Computed values

Formula  Symmetry  Theory  Result
Ba2Pd2Ga3  C2/m, No. 12  r²SCAN  400–700 nm absorption cross section per volume of a sphere in water in the small-particle limit 21 μm²/μm³; 700–1350 nm absorption cross section per volume of a sphere in water in the small-particle limit 7.2 μm²/μm³
YMgIr4  F-43m, No. 216  r²SCAN  yttrium 4d occupation number per atom 2.3; occupied Y 4d band center relative to the Fermi level -3.02 eV; iridium 5d occupation number per atom 8.0; occupied Ir 5d band center relative to the Fermi level -3.07 eV
Y5Pd4Ga  P4/mmm  r²SCAN  interband imaginary permittivity ε″ at 0.5 eV 73; interband imaginary permittivity ε″ at 0.75 eV 35; interband imaginary permittivity ε″ at 1 eV 21; interband imaginary permittivity ε″ at 1.25 eV 17; interband imaginary permittivity ε″ at 1.5 eV 15; interband imaginary permittivity ε″ at 2 eV 11
Nb2CuZn  P4/mmm, No. 123  r²SCAN  interband imaginary permittivity ε″ at 0.5 eV 74; interband imaginary permittivity ε″ at 0.75 eV 40; interband imaginary permittivity ε″ at 1 eV 23; interband imaginary permittivity ε″ at 1.25 eV 17; interband imaginary permittivity ε″ at 1.5 eV 15; interband imaginary permittivity ε″ at 2 eV 18
elpasolite Cs2KCrF6  -  r2SCAN+U  μ_Cr 2.42 μ_B
CsPaAs2  R-3m, No. 166  r2SCAN+rVV10  energy separation between the two highest valence bands 0.18 eV
Sc2MnC2  C2/m, No. 12  r²SCAN  C44 64.2 GPa; C55 88.5 GPa; C66 77.1 GPa; C15 17.4 GPa; C25 -5.6 GPa; C35 15.7 GPa
Y2BiSbO8  Cmmm, No. 65  r²SCAN  atomic volume 14 Å³ per atom
BaAu6Si2  P4/mmm, No. 123  r²SCAN  interband imaginary permittivity ε″ at 0.5 eV 35; interband imaginary permittivity ε″ at 0.75 eV 27; interband imaginary permittivity ε″ at 1 eV 41; interband imaginary permittivity ε″ at 1.25 eV 36; interband imaginary permittivity ε″ at 1.5 eV 26; interband imaginary permittivity ε″ at 2 eV 19
Sr2AlSn3  Cm, No. 8  r²SCAN  reflectivity for light of wavelength 450 nm 57 %; reflectivity for light of wavelength 550 nm 53 %; reflectivity for light of wavelength 633 nm 52 %; reflectivity for light of wavelength 650 nm 52 %
ordered CoGe0.5Si0.5  P21, No. 4  r²SCAN  Bader volume averaged over Co sites 10.9 Å3; Bader volume averaged over Ge sites 12.2 Å3; Bader volume averaged over Si sites 11.0 Å3
CaThBr6  C2/m  r2SCAN+rVV10  in-plane electron mass 29 mₑ; density of states effective mass for electrons 16 mₑ; effective DOS Nc (T = 300 K) 1.6e+21 cm⁻³; ΔE to next CB 0.00 eV; hole effective mass 2.9 mₑ; effective hole mass in the layer plane 2.4 mₑ
Cs2MoBrCl5  I4mm, No. 107  r2SCAN+U+rVV10  me* in the ab plane 2.0 mₑ
K3HoY2Se6  C2/m, No. 12  r2SCAN+rVV10 shifted to the HSE06 gap  long-wavelength refractive index 2.26; optical dielectric constant 5.13; refractive index at 589 nm 2.40; long-wavelength Δn 0.115; optical anisotropy Δn (589 nm) 0.158; Abbe no. 12
CeZn3  Cmcm, No. 63  r²SCAN  cerium 5d occupation number per atom 3.1; occupied Ce 5d band center relative to the Fermi level -1.99 eV; cerium 4f occupation number per atom 1.2; occupied Ce 4f band center relative to the Fermi level -0.33 eV; zinc 3d occupation number per atom 9.9; occupied Zn 3d band center relative to the Fermi level -7.26 eV
LaPt4CuGa2  R-3m  r²SCAN  CIE L* 81; CIE 1976 a* coordinate 2; b* 7; C* (CIELAB color) 8